* K2SiO3 (C2/c), on the lattice of K2CO3: rev-vdW-DF2 computed bandgap energy 2.74 eV
* HCoSe2 (Cmcm): HSEsol computed bandgap energy 0.00 eV
* C2TaV (No. 166), +2.25% uniaxial strain along [0001], other dimensions held: DFT (PBEsol) computed bandgap energy 0.00 eV
* Al2CsGe2La (No. 25), +2.4% biaxial strain in the (001) plane, other dimensions held: DFT (PBE) computed bandgap energy 0.00 eV
* wurtzite magnesium oxide, +3.38% shear strain between [1-100] and [11-20]: GW (G0W0 from LDA) computed bandgap energy 5.99 eV [observed: unstrained MgO (rock-salt, Fm-3m): band gap 7.8 eV (approximate)]
* Co3Ge2SiTi3 (No. 189), -1.5% biaxial strain in the (0001) plane: DFT (PBEsol) computed bandgap energy 0.00 eV
* Al2Ga2GeO8 (No. 8), +2% uniaxial strain along [001], other dimensions held: DFT (PBE) computed bandgap energy 2.77 eV
* HgPbSSe (No. 186): HSE06@PBE computed bandgap energy 1.26 eV